Simulation summary

Formula, Space group, Case, Method, Remark, ΔE_sub [eV]
GeSi7, Pmma, "Al substituting for Si (site 4 of 5), 1 in 28", HSE06 hybrid DFT, doubtful: it includes the strain energy of another functional's geometry, 1.09
Mg4IrCu, "I422, No. 97", "point defect Ag_Mg, 1/32 substitution", MACE-MPA-0 (machine-learned potential), -, 0.48